Calculated properties

h-boron nitride, N antisite on the B site (N_B), at the measured lattice, charge -1, spin 1/2, about Cs symmetry, nucleus: B with 3 N at 1.42 to 1.45 Å, 5.25 Å from the atom with the most spin, mean of 2 alike | HSE06 (remark: a lower, rearranged state exists) | nuclear quadrupole coupling constant of ¹¹B 3.70 MHz | asymmetry of the EFG tensor 0.13 | spin-up minus spin-down electron count in the atom's Voronoi cell 0.002 electrons | p-orbital spin population in the atom's PAW sphere 0.002 electrons